Calculated properties

- wurtzite beryllium oxide, Ce_Be: DD-RSH-CAM (remark: not checked against measurements) max. stable charge state q 2 e
- rhombohedral molybdenum disulfide, Ce_Mo: HSE06 (remark: a lower state may be missing; a further charge may be stable; not checked against measurements) max. stable charge state q 0.00 e
- antimonselite (antimony selenide), Te_Se, Wyckoff 4c, CN = 3 (Sb), d_avg = 2.87 Å: DD-RSH-CAM (remark: a charge may not be stable; a further charge may be stable) max. stable charge state q 2 e, minimum stable charge state 0.00 e
- HfZrO4 (HZO) in Cmmm, orthorhombic, Re_Hf: DD-RSH-CAM max. stable charge state q 3 e
- cubic boron arsenide, boron-site vanadium: HSE06 (remark: this method missed its lab check) max. stable charge state q 1 e, minimum stable charge state -1 e
- Al3InAs4 in P-43m, cubic, Te_As, chemically ordered alloy: r2SCAN with HSE06 band edges (remark: this method missed its lab check) max. stable charge state q 1 e, minimum stable charge state 0.00 e
- Al3InP4 in P-43m, cubic, Ge_Al, chemically ordered alloy: r2SCAN with HSE06 band edges (remark: a further charge may be stable; this method missed its lab check) max. stable charge state q 1 e, minimum stable charge state 0.00 e
- corundum-type gallium oxide, gallium-site vanadium: DD-RSH-CAM (remark: this method missed its lab check) max. stable charge state q 2 e, minimum stable charge state -1 e
- Mg3CdTe4 in P-43m, Sb on Mg's site, an ordered alloy: r2SCAN+rVV10 with HSE06 band edges (remark: a charge may not be stable) max. stable charge state q 2 e
- α-Al2O3 in R-3c, C on O's site: DD-RSH-CAM (remark: the carriers may be the host's own; a charge may not be stable) max. stable charge state q 6 e
- Zn7MgSe8 in F-43m, cubic, H_Se, ordered alloy, 16e site, 3 Zn + 1 Mg neighbours at a mean 2.47 Å: HSE06 (remark: this method missed its lab check) max. stable charge state q 1 e, minimum stable charge state -1 e
- Zn3MgSe4 in P-43m, cubic, K_i, chemically ordered alloy: HSE06 (remark: a lower state may be missing; the carriers may be the host's own; a further charge may be stable; this method missed its lab check) max. stable charge state q 1 e, minimum stable charge state 0.00 e
- AlInP2 in P-4m2, tetragonal, Sb_In: r2SCAN with HSE06 band edges max. stable charge state q 2 e, minimum stable charge state -1 e
- Al4Sb3As in P-43m, cubic, H_i, chemically ordered alloy: r2SCAN+rVV10 with HSE06 band edges (remark: a lower state may be missing) max. stable charge state q 1 e, minimum stable charge state -1 e
- AlGa7As8 in F-43m, cubic, Si_Al, chemically ordered alloy: r2SCAN with HSE06 band edges (remark: this method missed its lab check) max. stable charge state q 1 e, minimum stable charge state 0.00 e
- ZnMgSe2 in P-4m2, tetragonal, Na_Zn, chemically ordered alloy: DD-RSH-CAM (remark: a charge may not be stable; a lower state may be missing; a further charge may be stable; this method missed its lab check) max. stable charge state q 2 e
- cristobalite-like germanium diselenide in I-42d, tetragonal, Co_Ge: HSE06 (remark: a further charge may be stable; this method missed its lab check) max. stable charge state q 0.00 e, minimum stable charge state -2 e
- tetragonal PbTiO3 in P4mm, Mn on Pb's site: DD-RSH-CAM (remark: this method missed its lab check) max. stable charge state q 1 e, minimum stable charge state -1 e
- an adatom of Ti on free-standing monolayer WS2 (2H) under 2% biaxial tension: HSE06 upper limit of the stable charge-state range 2 e, lowest stable charge state 0.00 e
- zinc-blende InAs in F-43m, interstitial Co: r2SCAN+rVV10 with HSE06 band edges (remark: a lower state may be missing; a charge may not be stable; a further charge may be stable; this method missed its lab check) max. stable charge state q 2 e
- ZnMgO2 in Pmc2_1, orthorhombic, Al_Zn, chemically ordered alloy: HSE06 (remark: a further charge may be stable; this method missed its lab check) max. stable charge state q 1 e, minimum stable charge state 0.00 e
- Al2SbAs in P-4m2, P on Al's site, an ordered alloy: DD-RSH-CAM max. stable charge state q 2 e, minimum stable charge state 0.00 e
- α-MoO3 in Pnma, interstitial Cu: DD-RSH-CAM (remark: a lower state may be missing; a charge may not be stable; a further charge may be stable; this method missed its lab check) max. stable charge state q 3 e, minimum stable charge state -1 e
- luzonite AlGa3As4, Ta_i, chemically ordered alloy: DD-RSH-CAM (remark: a lower state may be missing; this method missed its lab check) max. stable charge state q 2 e, minimum stable charge state -1 e
- 2H-molybdenum ditelluride in P6_3/mmc, hexagonal, Ir_Mo: HSE06 max. stable charge state q 1 e, minimum stable charge state -1 e
- ZrSiO4 (zirconium silicate) in I4_1/amd, tetragonal, Au_Zr: DD-RSH-CAM (remark: the carriers may be the host's own; a charge may not be stable; a further charge may be stable) max. stable charge state q 3 e
- fluorite ceria, P_i: DD-RSH-CAM (remark: a lower state may be missing; a further charge may be stable; this method missed its lab check) max. stable charge state q 5 e, minimum stable charge state -1 e
- zinc-blende boron phosphide, Te_P: DD-RSH-CAM (remark: a further charge may be stable; this method missed its lab check) max. stable charge state q 1 e, minimum stable charge state 0.00 e
- ZnSe (zinc selenide), Mn_i: r2SCAN with HSE06 band edges (remark: a lower state may be missing; a further charge may be stable) max. stable charge state q 2 e, minimum stable charge state 0.00 e
- GaAl7N8 in Cm, Li on Al's site, an ordered alloy, on the 2a site with 4 N neighbours at a mean 1.90 Å: DD-RSH-CAM (remark: a lower state may be missing; a further charge may be stable) max. stable charge state q 4 e, minimum stable charge state -2 e
- C-type scandium oxide, Pt_i: r2SCAN with HSE06 band edges (remark: a further charge may be stable; a lower state may be missing) max. stable charge state q 4 e
- AlGa3P4 in P-43m, cubic, Fe_Ga, chemically ordered alloy: r2SCAN with HSE06 band edges (remark: a further charge may be stable; this method missed its lab check) max. stable charge state q 0.00 e